Computed values

LAK on r2SCAN geometries gives a Zn atom (bonded to 4 O at 1.92 to 2.00 Å) in amorphous In-Zn-O with In:Zn = 1:3 (no defects, quench #6) (remark: such values missed their lab check; a learned potential made the glass) a ⁶⁷Zn NQCC (C_Q) of -16.3 MHz.
RPBE on r2SCAN+rVV10 geometries predicts that a ferroelectric o-phase (Pca21) ZrO2 (001) layer between two grounded W (110) contacts (8 cation planes thick, bcc W strained to fit the film, abrupt single-domain model, polarization counted from cubic fluorite, with 1/2 H added for each outermost cation at its top interface, polarized away from the top interface) (remark: not checked against measurements) has a shift in the top-electrode electron injection barrier, referenced to the stoichiometric interface of -0.02 eV.
r2SCAN ΔSCF on r2SCAN+rVV10 geometries gives a Cl atom (bonded to B; accepting an H bond from O; one of 3 alike) of intact adsorbed BCl3 on α-quartz SiO2(10-10) with 7.6 vicinal silanols per nm² (coverage 0.76 per nm²) (remark: not checked against measurements) an E_B(Cl 2p3/2) − E_B(Cl 2p3/2, Cl bonded to B in BCl3 gas) of -1.88 eV, an initial-state term of ΔE_B(Cl 2p3/2) relative to Cl attached to B in BCl3 gas of -0.96 eV and a final-state contribution to the Cl 2p3/2 core-level shift relative to Cl bonded to B in gas-phase BCl3 of -0.92 eV.
HSE06 hybrid DFT gives P on Sb's site in GaAlSb2 (space group P-4m2) (an ordered alloy) a single stable charge state of the dopant of 0.00 e.
DFT (PBEsol) predicts that lattice diffusion of O in W (remark: the same calculation in r2SCAN missed its lab check) has an E_mig (interstitial O) of 0.20 eV.
CCSD(T) with a fixed core hole on r2SCAN+rVV10 geometries predicts that a C atom (bonded to H and 2 C; C-C 1.35 to 1.46 Å; one of 2 alike) of gaseous cyclopentadiene (CpH) (isolated molecule) has a C 1s core-level shift with respect to C bound to 4 H atoms in gaseous CH4 of -0.44 eV.
r2SCAN molecular dynamics gives the Al primary knock-on atom (PKA) in AlSb (space group F-43m, #216) (9.95 eV PKA bonded to 4 Sb, 144-atom supercell, 0 K, recoil along [-1 1 0.2], 43° from the direction to a bonded neighbor, impact parameter 0.6 Å relative to the Al atom 4.3 Å ahead, single trajectory) an excess potential energy over the defect-free crystal at t = 408.7 fs of 6.53 eV and an excess potential energy over the defect-free crystal at t = 608.36 fs of 6.98 eV.
RPBE//rev-vdW-DF2 predicts that the reaction HfCl4(g) + 5/2 SiHCl3(g) + 3/2 H2(g) → HfSi(s) + 3/2 SiCl4(g) + 11/2 HCl(g) (remark: this method missed its lab check, putting depositions too far uphill) has a ΔE_rxn (electronic) of 5.21 eV, a ΔG_rxn (200 °C, each gas at 1 bar) of 4.10 eV, a ΔG_rxn (300 °C, each gas at 1 bar) of 3.87 eV and a ΔG_rxn (400 °C, each gas at 1 bar) of 3.65 eV.
r2SCAN with a full core hole predicts that the mean spectrum of 8 random O atoms in amorphous Ga2O3 (defect-free, quenched sample 6, 1 eV broadening, energy scale calibrated to ZnO's measured peak) (remark: not checked against measurements; a learned potential made the glass) has an absolute height of the 1st of 2 peaks in the oxygen K-edge absorption spectrum of 1.09 Mb and a peak absorption cross section at the oxygen K edge (2nd peak out of 2) of 0.91 Mb.
ωB97M-V/SMD//B3LYP-D4 gives the aqueous oxidation of the Si-H bond of Si(OSiH3)(SiH3)2-H (a cluster model of silicon's native oxide) by H2O2 with F⁻ (nonconcerted oxidation, 3 additional explicit H₂O, 1 M preformed etchant complex) (remark: this method missed its lab check) an E_elec(RC) rel. to isolated reactants of -25.1 kJ/mol, an E_el(TS1) − E_el(separated reactants) for Si–O bond formation with 2 H transfers of 6.9 kJ/mol, an electronic energy of INT (adduct) relative to infinitely separated reactants of -7.6 kJ/mol, a relative electronic energy of TS2 (H-O forming, Si-H breaking, O-O breaking, H transfer) vs. separated reactants of 49.8 kJ/mol and an electronic energy of the product complex relative to the isolated reactants of -481.3 kJ/mol.
HSE06 hybrid DFT predicts that a Si atom (bonded to 4 N at 1.72 to 1.94 Å; 0.0 Å from the defect's centre; 0.6 Å into the amorphous Si3N4 from the interface at the N face (000-1) of GaN) at a Si dangling bond (backed by three N) (charge +1; 0.6 Å into the amorphous Si3N4 from the interface at the N face (000-1) of GaN) in a stack of Si3N4 on polar-face GaN (remark: one small model of the interface) has a q_IAO(Si) in the ground state of 1.46 e.
r2SCAN+rVV10//rev-vdW-DF2 gives the reaction Al(CH3)2(Cp)* → Al(CH3)2* + (Cp)* on Al/Cu-terminated θ-CuAl2(101) (remark: this method puts whole depositions too far uphill) a reaction energy with each species adsorbed separately of -0.12 eV.
HSE06 hybrid DFT gives a vacancy of Zn in zinc-blende ZnS (space group F-43m) (net spin 1 μB at charge +1 and 0 μB at charge 0) (remark: such energies were too low in their lab check) a vertical luminescence energy for conduction-band electron capture, initial defect charge +1 of 2.76 eV and a vertical hole photoionization energy of the defect in charge state +1 of 0.61 eV.
r2SCAN meta-GGA predicts that a Nb-for-Si substitution in NiSi (space group Pnma, #62) (Δμ_i ≤ 0 and vacancy E_f ≥ 0 as the only bounds on the rich limits, no limits from other compounds) (remark: not checked against measurements) has a defect formation energy of dissolved Nb, Ni-rich chemical potentials, bulk Nb reference of 0.90 eV and a defect formation energy of dissolved Nb, Si-rich chemical potentials, bulk Nb reference of 1.84 eV.
r2SCAN molecular dynamics predicts that the recoil ejection of IrO from the surface of Ir(111), with a quarter layer of O in fcc hollows (2×2) (single trajectory, E_recoil = 9.908 eV, whole-group kick of IrO (shared ligands counted) outward along the surface normal, 9 Ir-Ir + 2 O-Ir anchoring bonds, Ir depth 1.22 Å below the highest atom, 1.02 nm² cell at 0 K) has an attractive force drawing IrO back to the surface after 202.57 fs of 0.40 eV/Å and an attractive force drawing IrO back to the surface after 258.25 fs of 0.21 eV/Å.
r2SCAN meta-GGA gives the 48 Ga atoms in amorphous Ga-Zn-O with Ga:Zn = 2:1 (no defects, quench #3) (remark: not checked against measurements; a learned potential made the glass) an atom-to-atom spread (1σ) of the initial-state Ga 1s shift of 0.26 eV, a minimum initial-state ΔBE(Ga 1s) referenced to the average BE of -0.61 eV and a largest positive deviation of the initial-state Ga 1s core-electron binding energy (CEBE) from its mean over the atoms of 0.62 eV.